First-principles data

monoclinic Hf5ZrCN5 (space group Cm)
functional: r2SCAN meta-GGA
distance from hafnium to the closest atom in its first coordination shell: 2.232 Å
maximum first-shell Hf–neighbour separation r_max: 2.316 Å

monoclinic Cs2Se (space group P21/c)
functional: revPBE+D3(BJ)
theoretical minimum direct band gap: 2.032 eV

monoclinic ordered Sn0.4Si0.6C (space group Cm)
functional: PW91
remark: doubtful
harmonic mean of the directional hole effective masses: 0.580 mₑ

MgSn3O4 (space group P4mm)
functional: MACE-MPA-0+D3(BJ) (machine-learned potential)
volume: 17.7 Å³/atom

rhombohedral In6PAs4Sb (space group R3), +0.5% uniaxial strain along [1-100]
functional: MACE-MPA-0 (machine-learned potential)
volume: 30.1 Å³/atom

trigonal Cs3Mn2VO8 (space group P-3m1)
functional: PBE+U
volume: 17.8 Å³/atom

Ru2CoNiSi8 (space group R3m)
functional: vdW-DF-C09
average DOS within approximately ±0.4 eV of the Fermi level: 0.358 states/eV per atom

Ca2AsH (space group P-6m2), at 6 GPa
functional: LAK
CBM effective mass: 1.45 mₑ